Computed values

## gaseous InMe(OH), name: hydroxo(methyl)indium
binary-encounter-Bethe (BEB) theory on G0W0 levels//ωB97X-D3(BJ) results
remark: not checked against measurements
total ionization cross section at an incident electron energy of 50 eV: 9.40 Å²
total ionization cross section at an incident electron energy of 70 eV: 10.0 Å²
total ionization cross section at an incident electron energy of 100 eV: 9.92 Å²
total ionization cross section at an incident electron energy of 200 eV: 8.20 Å²
total ionization cross section at an incident electron energy of 500 eV: 5.04 Å²
total ionization cross section at an incident electron energy of 1000 eV: 3.13 Å²

## gaseous LaEt2(OH), name: diethyl(hydroxo)lanthanum
binary-encounter-Bethe (BEB) theory on G0W0 levels//ωB97X-D3(BJ) results
remark: not checked against measurements
total ionization cross section at an incident electron energy of 50 eV: 20.9 Å²
total ionization cross section at an incident electron energy of 70 eV: 21.8 Å²
total ionization cross section at an incident electron energy of 100 eV: 20.9 Å²
total ionization cross section at an incident electron energy of 200 eV: 16.3 Å²
total ionization cross section at an incident electron energy of 500 eV: 9.42 Å²
total ionization cross section at an incident electron energy of 1000 eV: 5.68 Å²

## gaseous GaMe2(iPr-amd), name: (N,N'-diisopropylacetamidinato)dimethylgallium
binary-encounter-Bethe (BEB) theory on Hartree-Fock orbitals with an ωB97M-V threshold results
remark: not checked against measurements
total ionization cross section at an incident electron energy of 50 eV: 30.5 Å²
total ionization cross section at an incident electron energy of 70 eV: 32.7 Å²
total ionization cross section at an incident electron energy of 100 eV: 32.1 Å²
total ionization cross section at an incident electron energy of 200 eV: 25.8 Å²
total ionization cross section at an incident electron energy of 500 eV: 15.4 Å²
total ionization cross section at an incident electron energy of 1000 eV: 9.41 Å²

## gaseous Al(acac)2, name: bis(acetylacetonato)aluminium
binary-encounter-Bethe (BEB) theory on G0W0 levels//ωB97X-D3(BJ) results
remark: not checked against measurements
total ionization cross section at an incident electron energy of 50 eV: 32.6 Å²
total ionization cross section at an incident electron energy of 70 eV: 34.9 Å²
total ionization cross section at an incident electron energy of 100 eV: 34.3 Å²
total ionization cross section at an incident electron energy of 200 eV: 27.6 Å²
total ionization cross section at an incident electron energy of 500 eV: 16.4 Å²
total ionization cross section at an incident electron energy of 1000 eV: 10.0 Å²

## gaseous MoO(NH2)2, name: diamidooxomolybdenum
binary-encounter-Bethe (BEB) theory on G0W0 levels//ωB97X-D3(BJ) results
remark: not checked against measurements; a ground state's spin is unsure
total ionization cross section at an incident electron energy of 50 eV: 12.3 Å²
total ionization cross section at an incident electron energy of 70 eV: 13.0 Å²
total ionization cross section at an incident electron energy of 100 eV: 12.8 Å²
total ionization cross section at an incident electron energy of 200 eV: 10.4 Å²
total ionization cross section at an incident electron energy of 500 eV: 6.21 Å²
total ionization cross section at an incident electron energy of 1000 eV: 3.79 Å²